DFT results

Task: estimate the r²SCAN result for ilmenite LiNbO3 (biaxially strained by +1% in the (0001) plane, cell otherwise fixed).
Answer: theoretical band gap 4.4 eV
When unstrained LiNbO3 (R3c) is measured, the optical gap is 3.78 eV.

Q: What does PBEsol give for CsNaO4Se (I-4, no. 82) (remark: without LO-TO splitting)?
A: The highest zone-center phonon is 846 cm⁻¹.